Calculated properties

We ran r2SCAN+rVV10 on substitutional sulfur on the nitrogen site in hexagonal Ni3N (S doping level: 16.7%) and found that its density of electronic states g(E) within roughly 0.4 eV on either side of the Fermi level is 0.599 states/eV per atom.